Simulation summary

Q: What does r2SCAN give for IrNiCuAl2 [P3m1] (at 3 GPa)?
A: The D(E) averaged from about 0.2 eV below to about 0.2 eV above EF is 0.428 states/eV per atom.

Q: What does r2SCAN give for W2Ta2C3 [C2/m]?
A: The D(E) averaged from about 0.2 eV below to about 0.2 eV above EF is 0.303 states/eV per atom, the modulus of rigidity (Hill average) is 173.4 GPa, the Hill Young's modulus EH is 440.9 GPa, the Poisson's ratio (Hill) is 0.271, the longitudinal wave velocity of the polycrystalline aggregate is 5.971 km/s and the polycrystalline transverse sound velocity is 3.348 km/s.

Q: What does LDA give for L12 VCo3 (+1% biaxial strain in the (111) plane)?
A: The D(E) averaged from about 0.2 eV below to about 0.2 eV above EF is 0.813 states/eV per atom, the avg. Fermi velocity vF is 2.912 10⁵ m/s, the total energy per atom referenced to zero strain is 4.338 meV per atom and the mean biaxial stress (tension positive) is 6.468 GPa.

Q: What does r2SCAN+rVV10 give for W2N [P-31m]?
A: The D(E) averaged from about 0.2 eV below to about 0.2 eV above EF is 0.520 states/eV per atom.

Q: What does r2SCAN give for Ir3AgCu4 [Cm] (-0.5% biaxial strain in the (001) plane)?
A: The D(E) averaged from about 0.2 eV below to about 0.2 eV above EF is 1.011 states/eV per atom, the total energy per atom referenced to zero strain is 0.576 meV per atom and the mean biaxial stress (tension positive) is -1.458 GPa.

Q: What does PBEsol give for MnAu2Ag6 [P-1]?
A: The D(E) averaged from about 0.2 eV below to about 0.2 eV above EF is 0.350 states/eV per atom, the near-EF spin polarization is -19.67 % and the maximum spin magnetic moment on a single atom is 4.086 μB.

Task: estimate the M06-SX result for HfNbRuNi [P4mm] (remark: doubtful).
Answer: D(E) averaged from about 0.2 eV below to about 0.2 eV above EF 0.422 states/eV per atom

Q: What does r2SCAN give for Sc4PtCo2Ga [R-3m]?
A: The D(E) averaged from about 0.2 eV below to about 0.2 eV above EF is 0.379 states/eV per atom, the near-EF spin polarization is 14.09 %, the modulus of rigidity (Hill average) is 64.00 GPa, the Hill Young's modulus EH is 160.2 GPa, the elastic constant C11 is 199.1 GPa and the elastic constant C12 is 67.02 GPa.

Task: estimate the vdW-DF3-opt1 result for Ta2W3Ni [C2] (at 8 GPa).
Answer: D(E) averaged from about 0.2 eV below to about 0.2 eV above EF 0.905 states/eV per atom

Task: estimate the optPBE-vdW result for Hf5Rh [C2/m].
Answer: D(E) averaged from about 0.2 eV below to about 0.2 eV above EF 1.052 states/eV per atom

Task: estimate the MS-B86bl result for cubic V3Si.
Answer: D(E) averaged from about 0.2 eV below to about 0.2 eV above EF 1.496 states/eV per atom

Q: What does HSE06 give for fluorite-type PtAl2 [Fm-3m] (+2% uniaxial strain along [111])?
A: The D(E) averaged from about 0.2 eV below to about 0.2 eV above EF is 0.320 states/eV per atom, the avg. Fermi velocity vF is 12.23 10⁵ m/s, the total energy per atom referenced to zero strain is 3.479 meV per atom and the σ (uniaxial, tension positive) is 2.366 GPa.

Task: estimate the HSE06 result for V4AuAlC2 [P-6m2].
Answer: D(E) averaged from about 0.2 eV below to about 0.2 eV above EF 0.351 states/eV per atom, modulus of rigidity (Hill average) 120.0 GPa, Hill Young's modulus EH 300.9 GPa, elastic constant C11 378.2 GPa, elastic constant C12 95.01 GPa and elastic constant C13 135.9 GPa

Q: What does LDA give for Co2Ga2Se5 [P-3m1]?
A: The D(E) averaged from about 0.2 eV below to about 0.2 eV above EF is 0.460 states/eV per atom, the near-EF spin polarization is -16.88 % and the maximum spin magnetic moment on a single atom is 0.236 μB.

Task: estimate the LDA result for δ′-NbN [P6_3/mmc] (+1.12% shear strain between [0001] and [1-100]).
Answer: D(E) averaged from about 0.2 eV below to about 0.2 eV above EF 0.211 states/eV per atom and avg. Fermi velocity vF 4.441 10⁵ m/s

Task: estimate the r2SCAN result for TaNb3B4 [Pm-3m] (+1.6% uniaxial strain along [110]).
Answer: D(E) averaged from about 0.2 eV below to about 0.2 eV above EF 0.212 states/eV per atom, total energy per atom referenced to zero strain 3.449 meV per atom and σ (uniaxial, tension positive) 5.588 GPa